DFT results

1. LiGe2Te3 (100) surface (Pnma, No. 62): r²SCAN+rVV10 surface energy σ 0.24 J/m^2
2. Sr2SnBi2 (110) surface (Immm, No. 71): r2SCAN meta-GGA surface energy σ 0.45 J/m^2
3. ThCr2Ge2C (101) surface (P4/mmm, No. 123): r2SCAN meta-GGA surface energy σ 1.41 J/m^2
4. Ag18FeN6Se5O18 (P3), (11-20) surface: r2SCAN meta-GGA (remark: may be polar) surface energy σ 0.54 J/m^2
5. Sr2BiV3O11 (10-1) surface (P-1, No. 2): r²SCAN+U surface energy σ 0.51 J/m^2
6. TiV8W3 (11-20) surface (P3m1, No. 156): r2SCAN meta-GGA surface energy σ 3.12 J/m^2
7. Ti2N (P-31m), (11-22) surface: r2SCAN meta-GGA surface energy σ 2.31 J/m^2
8. Mn3CoSi4 (11-23) surface (R3, No. 146): r2SCAN meta-GGA surface energy σ 1.82 J/m^2